Simulation summary

Formula, System, Method, Nearest-neighbor P-Ga distance (charge state +1) [Å], Nearest-neighbor P-As distance (charge state 0) [Å], Nearest-neighbor P-Ga distance (charge state -1) [Å]
luzonite Ga₀.₇₅Al₀.₂₅As, "Pᵢ center, ordered alloy", DD-RSH-CAM, 2.25, 2.26, 2.25